Ge vacancy near the Si(001)/pseudomorphic Ge interface, d = 5.1 Å into Ge from interface 1, 4 bonded Ge neighbours by r2SCAN (remark: one site in one model; shallow levels aren't counted) -> stable defect charge at EF − EV = 0, with EV that of Ge -1 e, charge state of lowest formation energy at the Ge conduction band minimum -2 e
hydroxylated α-cristobalite SiO2(101) (single silanols, 4.9 OH/nm²), band of the Si-O stretch of O bonded to Hf and Si (mixed with the Hf-O stretch of O bonded to Hf and Si; one mode per cell) at the reacting site before the step O-HfCl3* + iPrOH → O-HfCl2(OiPr)* + HCl (earlier: HfCl4 binds at O-H and loses Cl as HCl), cell area 1.6 nm² by r²SCAN+rVV10 (remark: not checked against measurements) -> IR intensity per cell with the field normal to the surface 360 km/mol
amorphous multicomponent oxide with In, Ga and Zn cations in a mole ratio of 4:1:1, O atom (bonded to 3 In; 2.85 Å from the defect) at an O vacancy holding one H (charge -1; as H on metal; the missing O was bonded to 4 In; nearest metals In at 1.6 Å, In at 2.0 Å, In at 2.3 Å, In at 2.7 Å and In at 3.8 Å) by r2SCAN (remark: not checked against measurements; a learned potential made the glass; it may ionize in a larger cell; metals trap two of the electrons, and in HSE06 such forms are almost never as stable as charge +1; without the cell's charged background, about 0.2 eV higher per unit of positive charge; with the core hole its sign may differ) -> O 1s XPS binding energy shift (initial-state approximation) referenced to the mean of all O sites in the defect-free film 0.02 eV, initial-state ΔBE(O 1s) vs. the same atom without the defect 0.30 eV
hexagonal NbSi2 (niobium silicide) (P6222), off-center N on the Si site by PBEsol + defect scattering theory (remark: not checked against measurements) -> orientationally averaged specific residual resistivity (dilute limit) 67.9 μΩ cm per at.%